DFT results

Within r²SCAN ΔSCF, the O atom (of those within 4 Å) whose 1s level changes most at an O vacancy holding one H (charge -1; with two electrons trapped on metals) in a-In-Ga-O (cation ratio In:Ga = 1:2) (remark: not checked against measurements; a learned potential made the glass; some sites may ionize in a larger cell; some sites aren't minima in HSE06; some sites include a lasting rearrangement of the glass; most sites are probably less stable than at charge +1) is found to have a 1σ width of the O 1s core-level shift (CLS) distribution for 25 sites of 0.57 eV.